DFT results

| formula | symmetry | functional | mean electron mass [electron masses] |
|---|---|---|---|
| hexagonal perovskite rubidium magnesium hydride | P6₃/mmc | r2SCAN | 0.41 |
| Li2ThGeSe4 | P2/m | r2SCAN | 0.83 |